TiO2/SiO2 superlattice (rutile phase, (001) stacking), layers alternately 3 and 3 cation planes thick, stress-free, space group Amm2, a ≤ b in the ideal rutile setting by DFT-LDA (remark: the same calculation in r2SCAN+rVV10 missed its lab check; the cell is polar, so this may be a frozen ferroelectric's response; undoped rutile TiO2 comes out much too soft) → soft-mode frequency ωs in the a direction 136 cm⁻¹, soft-mode frequency ωs in the b direction 136 cm⁻¹, soft phonon frequency for polarization along c 331 cm⁻¹, fraction of the a-axis ionic permittivity due to the soft mode 0.18, proportion of the ionic dielectric response along b arising from the soft phonon 0.18, Δε_soft/ε_ion along c 0.20